First-principles data

Calculations on the reaction RhCp(CO)2(g) + 11/12 O3(g) → Rh(s) + 3/4 CpH(g) + 5/4 CO2(g) + 2 CO(g) + 1/4 H2O(g) with CCSD(T) with measured sublimation enthalpies yield a reaction enthalpy at 298 K of -6.74 eV.
With r2SCAN molecular dynamics, we obtain for the recoil ejection of O from the surface of clean monoclinic HfO₂(1̄11) surface (outward normal impulse on the oxygen atom, bound to the surface via 4 hafnium neighbors and recessed 1.94 Å from the highest atom, recoil energy 13.7 eV, one trajectory in a 1.31 nm² cell at 0 K) a gain in potential energy (at 41.61 fs) of 9.90 eV, a gain in potential energy (at 51.84 fs) of 10.28 eV, a gain in potential energy (at 63.24 fs) of 10.86 eV and a gain in potential energy (at 75.54 fs) of 10.81 eV.
Calculations on an O atom (bonded to 1 In and 2 Ga; 2.78 Å from the defect) at an O vacancy holding one H (charge +1; as H on metal; the missing O was bonded to 2 Ga and 1 Zn; nearest metals Ga at 1.7 Å, Zn at 2.1 Å, Ga at 2.8 Å, Zn at 2.9 Å and In at 3.4 Å) in amorphous InGaZnO_x (In/Ga/Zn molar ratio 2/1/2) with HSE06 on r2SCAN geometries (remark: such values missed their lab check; a learned potential made the glass; includes a lasting rearrangement of the glass) yield a quadrupole coupling C_Q of ¹⁷O of 6.01 MHz.
With r2SCAN, we obtain for a Ga vacancy near the interface of Al2SiO5 on GaN(0001) (6.1 Å into the GaN from interface 1, the Ga face, (0001), of GaN against Al2SiO5, at a site bonded to 4 N) (remark: one site in one model; a metastable level in HSE06; the defect moves or rebonds away from this site; not converged with the cell's size; the same calculation in HSE06 missed its lab check) a transition level above valence band of GaN (+3/0) of 0.39 eV.
Calculations on a Ga atom (bonded to 5 O; to 4 O without the defect; 3.41 Å from the defect) at an O vacancy (charge +2; the missing O was bonded to 3 Ga; nearest metals Ga at 1.8 Å, Ga at 2.1 Å, Ga at 2.4 Å, Ga at 2.8 Å and Ga at 3.3 Å) in am-Ga₂O₃ with r2SCAN (remark: such values missed their lab check; a learned potential made the glass; the structure isn't a minimum in HSE06; includes a lasting rearrangement of the glass) yield a quadrupole coupling C_Q of ⁷¹Ga of -18.2 MHz and a field-gradient asymmetry η of 0.56.
With HISS, we obtain for substitutional Ga on the Si site near the interface of Si₃N₄ on the polar faces of GaN (interface 1 between GaN (Ga face, (0001)) and amorphous Si₃N₄, 1.7 Å into the Si₃N₄, 4 N nearest neighbours) (remark: one site in one model; the same calculation in HSE06 missed its lab check) a transition level above valence band of GaN (0/-1) of 1.30 eV.
With PBEsol, we obtain for the band of the antisymmetric Mo-F stretch of F bonded to Mo (3 modes per cell) at the reacting site before the step O-MoF5* + H2O → O-MoF4(OH)* + HF (earlier: MoF6 binds at O-H and loses F as HF) on α-Al₂O₃(0001) (hydroxylated, bridging OH: 15.3 nm⁻²) (1.4 nm² supercell) (remark: such values missed their lab check in r2SCAN+rVV10; less sure, as it couples to atoms that were held) a harmonic wavenumber (intensity-weighted mean) of 605 cm-1.
With r2SCAN, we obtain for a Zn atom (bonded to 5 O; to 4 O without the defect; 3.40 Å from the defect) at an O vacancy (charge +2; the missing O was bonded to 2 In and 2 Zn; nearest metals In at 2.2 Å, Zn at 2.2 Å, In at 2.3 Å, Zn at 2.8 Å and Zn at 3.4 Å) in amorphous In-Zn mixed oxide with a molar In-to-Zn ratio of 1:2 (remark: not checked against measurements; a learned potential made the glass; without the cell's charged background, about 0.2 eV higher per unit of positive charge; with the core hole its sign may differ) an initial-state Zn 1s binding-energy shift (relative to its element's mean in the defect-free film) of -0.18 eV and an initial-state Zn 1s binding-energy shift (relative to the same atom without the defect) of -0.09 eV.
Calculations on the reaction O-SbCl2* + H → O-SbCl* + HCl (ligand's removal by a hydrogen atom; following O-H* + SbCl3 → O-SbCl2* + HCl; the grafted Sb is bonded to one O of the surface) on low-cristobalite SiO₂(101) with 4.9 single silanol groups per square nanometre (surface cell area 1.63 nm²) with HSE06-D3(BJ)//r2SCAN+rVV10 (remark: not checked against measurements) yield an activation barrier (from the adsorbed state) of 0.15 eV, a transition-state energy (relative to the separated reactants) of 0.11 eV, a reverse barrier (from the adsorbed products) of 1.18 eV and an overall barrier (largest rise from any state to a later one, desorption included) of 0.42 eV.
Calculations on a Si atom (bonded to 1 H at 1.43 Å and 3 O at 1.61 to 1.63 Å; bonded to the added H; 1.5 Å into the amorphous SiO2 from the interface) at interstitial H (charge -1; 2.4 Å into the amorphous SiO2 from the interface) in a stack of nitrided SiO2 on 4H-SiC(11-20) with r2SCAN ΔSCF on HSE06 geometries (remark: atoms' shifts narrowly missed their lab check; one small model of the interface; the frozen core made Si's shifts 12% too large in test molecules) yield a core-level Si 2p binding-energy shift (relative to the same atom without the defect) of -0.60 eV.
With r2SCAN, we obtain for vacancy-mediated migration of Ta in hexagonal palladium silicide (P6̄2m, no. 189) (on the Pd sublattice, in a pair with one Pd vacancy) a Bader charge of Ta (in the lowest state) of 1.33 e, a magnetic moment of Ta (in the lowest state) of 0 μB, a relaxation volume (in the lowest state) of -3.0 Å³, a shortest Ta-Si distance (in the lowest state) of 2.62 Å and a shortest Ta-Pd distance (in the lowest state) of 2.76 Å.
With r2SCAN, we obtain for an added Ta atom in Mo2C (Pbcn) (having taken the site of one Mo, which it pushed off) a Bader charge of Ta of 1.41 e, a magnetic moment of Ta of 0 μB, a relaxation volume of 18.4 Å³ and a shortest Ta-C distance of 2.12 Å.